First-principles data

crystal & space group & system & functional & result \\
\hline
W2NiB2 & No. 71 & - & DFT (PBEsol) & D(E) averaged from about 0.2 eV below to about 0.2 eV above E_F 0.304 states/eV per atom \\
In3Ga3N4As2 & No. 8 & neutral V_{In} (next to 1 N), 36-atom cell & vdW-DF2 & D(E) averaged from about 0.4 eV below to about 0.4 eV above E_F 0.131 states/eV per atom \\